Calculated properties

When the reaction CF₃C(O)₂CHC(CF₃)O* + O* → CF₃C(O)₂CC(CF₃)O* + OH* on the Ir(100) surface is calculated with harmonic transition-state theory on r2SCAN+rVV10//rev-vdW-DF2 (remark: the same calculation in rev-vdW-DF2 missed its lab check on barriers), the 200 °C forward rate constant per site at unit coverages, log10(k/s⁻¹) is 1.2, the 300 °C forward rate constant per site at unit coverages, log10(k/s⁻¹) is 3.3, the 400 °C forward rate constant per site at unit coverages, log10(k/s⁻¹) is 4.8 and the log10 of the reverse rate coefficient in s⁻¹ per surface site at 300 °C, for unit coverages of the reacting species is 0.1.

We ran r2SCAN+rVV10 on wurtzite-structure GaN containing 12.5 at.% beryllium and 12.5 at.% germanium relative to total cations (relaxed lattice parameters and positions (zero stress), one Ga₃₆Be₆Ge₆N₄₈ SQS, no configurational averaging) (remark: not checked against measurements) and found that its a-axis length is 3.129 Å and its cell parameter c is 5.096 Å.

We ran optB88-vdW//rev-vdW-DF2 on dissociation of surface-bound cyclo[CH₂CH₂CH₂CH₂CH₂] into cyclo[CH₂CH₂CH₂CH₂CH]* and H* on NiAl(100) terminated by Al (remark: not checked against measurements) and found that its reaction energy for separately adsorbed reactants and products is -0.67 eV.

We ran PBE0-D3(BJ) on r2SCAN+rVV10 geometries on the reaction Si-N + HCl → Si-Cl + H-N of one molecule with one Si-N bond in amorphous Si4O5N2 (at one 1.62 Å bond picked for a low transition state, with the attacked Si bonded to 4 N, and the leaving N to 2 Si at an angle of 142° to the bond) (remark: barely checked against measurements; a learned potential made the glass; probably about 0.2 eV too low, to judge by coupled cluster on molecules; the attacked bond doesn't fully break) and found that its energy of the activated complex relative to the free gas and the bare glass is -0.37 eV.

We ran HSE06 on r2SCAN+rVV10 geometries on zinc blende AlN co-doped with 8.33% Be and 8.33% Ti on the cation sites (relaxed lattice parameters and positions (zero stress), one Al₄₀Be₄Ti₄N₄₈ SQS, no configurational averaging) (remark: this method missed its lab check) and found that its theoretical band gap (counting any defect levels) is 3.43 eV.

We ran r2SCAN on r2SCAN+rVV10 geometries on a C atom (bonded to 3 H and C) of intact adsorbed butanal on clean Co(0001) (adsorption density 1.19 nm⁻²) (remark: the hole is probably overscreened in this small cell; a charge-transfer final state, so the main line may lie higher) and found that its net Bader charge of the core-ionized carbon atom, core-hole charge included is -1.11 e and its Bader electron gain ΔN of the adsorbate in response to core ionization (overestimates the transferred charge) is 0.60.

When the etch step (*O)3SiCl + Cl2(g) → (*O)2SiCl2 + *OCl (Cl2 breaking the Si-O back bond) on Cl-terminated α-cristobalite SiO₂(101) (4.9 Cl nm⁻²) (simulation cell of 1.63 nm²) is calculated with HSE06-D3(BJ)//r2SCAN+rVV10 with a ωB97M-V cluster correction (remark: not checked against measurements), the adsorption energy E_ads before reaction (negative = exothermic) is -0.28 eV and the product energy relative to the separated reactants is 2.23 eV.

We ran r2SCAN+rVV10 on an isolated Zr adatom at the B-type step (triangular microfacet) on Al(111) (remark: this method missed its lab check on metal adatoms; the adatom is metastable, as it's lower once it enters or rearranges the surface) and found that its adsorption energy of the adatom attached to the step from the lower terrace, free-atom reference (negative = bound) is -5.184 eV.

We ran G0W0@ωB97X-D3(BJ)//ωB97X-D3(BJ) on gaseous NiH(acac) (name: (acetylacetonato)hydridonickel) (remark: not checked against measurements) and found that its binding energy of occupied level 25 counted down from the HOMO, degenerate levels counted once is 14.9 eV, its binding energy of occupied level 26 counted down from the HOMO, degenerate levels counted once is 15.2 eV, its binding energy of occupied level 27 counted down from the HOMO, degenerate levels counted once is 15.2 eV, its binding energy of occupied level 28 counted down from the HOMO, degenerate levels counted once is 15.5 eV, its binding energy of occupied level 29 counted down from the HOMO, degenerate levels counted once is 15.5 eV and its binding energy of occupied level 30 counted down from the HOMO, degenerate levels counted once is 16.5 eV.

When a free-standing 0.68 nm thick (112) film of NbAs (space group I41md) (6 atomic layers, unlike faces with the top one Nb-terminated, with 3.2 N atoms/nm² adsorbed in an ordered layer on the top face, 300 K, current along [11-1]) is calculated with r2SCAN meta-GGA (remark: not checked against measurements; magnetic here, unlike the bulk, perhaps spuriously; functionals differ widely on its moments; very sensitive to the Fermi level), the conductance per unit width in the ballistic limit (Fermi energy shifted by -0.2 eV) is 1.82 G₀/nm, the conductance per unit width in the ballistic limit (Fermi energy shifted by -0.1 eV) is 1.65 G₀/nm, the conductance per unit width in the ballistic limit (Fermi energy shifted by +0.1 eV) is 1.44 G₀/nm and the conductance per unit width in the ballistic limit (Fermi energy shifted by +0.2 eV) is 2.03 G₀/nm.

When a Ga atom (bonded to 4 O; 3.01 Å from the defect) at an O vacancy holding one H (charge +1; as H on metal; the missing O was bonded to 3 Ga; nearest metals Ga at 1.7 Å, Ga at 1.9 Å, Ga at 2.3 Å, Ga at 3.0 Å and Ga at 3.7 Å) in glassy Ga₂O₃ is calculated with r2SCAN meta-GGA (remark: not checked against measurements; a learned potential made the glass; without the cell's charged background, about 0.2 eV higher per unit of positive charge; with the core hole its sign may differ), the initial-state ΔBE(Ga 1s) vs. the Ga mean in the defect-free film is 0.40 eV and the initial-state contribution to the Ga 1s binding energy shift, referenced to the same atom with no defect present is 0.16 eV.

When an O atom (neighbours Ga at 1.85 Å (which has 4 O), Ga at 2.08 Å (5 O), In at 2.12 Å (5 O); 2.16 Å from the defect) at an O vacancy (charge +2; the missing O was bonded to 1 In and 3 Ga; nearest metals In at 2.0 Å, Ga at 2.3 Å, Ga at 2.3 Å, Ga at 2.6 Å and Ga at 3.4 Å) in a-In–Ga–Zn–O with cation ratio In:Ga:Zn = 1:2:1 is calculated with r2SCAN meta-GGA (remark: not checked against measurements; a learned potential made the glass; includes a lasting rearrangement of the glass; without the cell's charged background, about 0.2 eV higher per unit of positive charge; with the core hole its sign may differ), the initial-state ΔBE(O 1s) vs. the O mean in the defect-free film is 0.63 eV and the initial-state contribution to the O 1s binding energy shift, referenced to the same atom with no defect present is 0.57 eV.